## MoS2 on BiOBr
r²SCAN+rVV10 results
binding energy: 13.9 meV/Å²
spacing: 3.40 Å
interface dipole: 0.219 eV